We ran transition-state theory on RPBE//r2SCAN+rVV10 on the reaction N-H* + HfCl4 → N-HfCl3* + HCl (first ligand exchange) on Si(100)-(2×1) with one NH2 and one H per dimer, all NH2 on the same side of the dimer row (lateral cell area of 1.18 nm²) (remark: r2SCAN+rVV10 missed its lab check on barriers; a higher saddle may lie on the way; the products lie above the transition state) and found that its log10(rate/s⁻¹) per free site from the gas at 1 Torr, 300 °C is -5.2, its log10(rate/s⁻¹) per free site from the gas at 1 Torr, 400 °C is -4.5, its log10 of the surface reaction rate constant in s⁻¹, starting from the adsorbed state, at 100 °C is 3.7, its log10 of the surface reaction rate constant in s⁻¹, starting from the adsorbed state, at 200 °C is 5.7 and its log10 of the surface reaction rate constant in s⁻¹, starting from the adsorbed state, at 300 °C is 6.9.
When the reaction O-SiMe3* + H → O-SiMe2* + CH4 (ligand's removal by a hydrogen atom; following O-H* + SiMe3(NMe2) → O-SiMe3* + HNMe2; the grafted Si is bonded to one O of the surface) on OH-terminated α-cristobalite SiO2(101), 4.9 single SiOH/nm² (lateral cell area of 1.63 nm²) is calculated with transition-state theory on rev-vdW-DF2//r2SCAN+rVV10 (remark: not checked against measurements; a lower path may exist), the log10(rate/s⁻¹) per free site from the gas at 1 Torr, 100 °C is -5.7, the log10(rate/s⁻¹) per free site from the gas at 1 Torr, 200 °C is -3.5, the log10(rate/s⁻¹) per free site from the gas at 1 Torr, 300 °C is -2.1 and the log10(rate/s⁻¹) per free site from the gas at 1 Torr, 400 °C is -1.1.